Simulation summary

| Formula | Space group | Functional | Formation energy [eV per atom] |
|---|---|---|---|
| Sb2Te3Se | P-1 | r2SCAN+rVV10 | -0.1 |